First-principles data

ordered Mg₀.₅Cd₀.₅SiAs₂ (space group I4̄) (ε = +2.4% along [110], all other strain components zero) was studied in PBEsol (remark: doubtful), where its mean high-frequency relative permittivity equals 12.11 and its long-wavelength refractive index n∞ averaged over polarisation directions equals 3.480.
Within PBEsol, FrK2H3 (space group P-3m1) is found to have a mean high-frequency relative permittivity of 3.253, a long-wavelength refractive index n∞ averaged over polarisation directions of 1.804 and a linear birefringence (e-ray index minus o-ray index) of 0.000.
NaZrO₃ (space group C2/m) was studied in r²SCAN+D3(BJ), where its mean high-frequency relative permittivity equals 3.569 and its long-wavelength refractive index n∞ averaged over polarisation directions equals 1.889.
ordered Cd₀.₂₅Hg₀.₂₅Zn₀.₅S (space group P3m1) was studied in PBEsol (remark: doubtful), where its mean high-frequency relative permittivity equals 7.158, its orientation-averaged phonon thermal conductivity at 300 K equals 2.768 W/m-K, its κL perpendicular to c at 300 K equals 3.398 W/m-K, its lattice thermal conductivity κL along c at 300 K equals 1.508 W/m-K, its directionally averaged lattice thermal conductivity at 300 K without isotope scattering equals 2.826 W/m-K and its long-wavelength refractive index n∞ averaged over polarisation directions equals 2.675.
Within PBEsol, BaAgIBr₂ (space group C2/m) is found to have a mean high-frequency relative permittivity of 4.218 and a long-wavelength refractive index n∞ averaged over polarisation directions of 2.054.
ZrO₂ (space group C2/m) was studied in r²SCAN+D3(BJ), where its mean high-frequency relative permittivity equals 4.009 and its long-wavelength refractive index n∞ averaged over polarisation directions equals 2.002. When ZrO2 (phase not stated) is measured, the electronic permittivity is 4.8 (from refractive index squared) and the refractive index is 2.05.
Within PBEsol, CdScInO₄ (space group Imma) is found to have a mean high-frequency relative permittivity of 4.717 and a long-wavelength refractive index n∞ averaged over polarisation directions of 2.172.
Within r2SCAN, Li₃H₃I₂ClBr₃ (space group Cm) is found to have a mean high-frequency relative permittivity of 2.811 and a long-wavelength refractive index n∞ averaged over polarisation directions of 1.676.
Within r2SCAN, InGaSe₃ (space group Cc) is found to have a mean high-frequency relative permittivity of 6.915 and a long-wavelength refractive index n∞ averaged over polarisation directions of 2.630.
Within r²SCAN+D3(BJ)-ATM, Ir4P4TeS3 (space group R3) is found to have a mean high-frequency relative permittivity of 13.95 and a long-wavelength refractive index n∞ averaged over polarisation directions of 3.735.
Within SG4, ordered Ba₀.₂₅Sr₀.₅Ca₀.₂₅Se₀.₅S₀.₅ (space group P2/m) is found to have a mean high-frequency relative permittivity of 5.252 and a long-wavelength refractive index n∞ averaged over polarisation directions of 2.292.
perovskite LaInO₃ (ε_[100] = -0.75%, uniaxial) was studied in r²SCAN+D4, where its mean high-frequency relative permittivity equals 4.475 and its long-wavelength refractive index n∞ averaged over polarisation directions equals 2.115.